Computed values

r2SCAN gives TiV2TaSi4 [Pmm2] a mean atomic volume of 14.1 Å^3/atom.